Computed values

| Crystal | Symmetry | Functional | Formation enthalpy [eV atom⁻¹] |
|---|---|---|---|
| monoclinic SnGe₂SeTe₂ | Cm, #8 | PBEsol | -0.19 |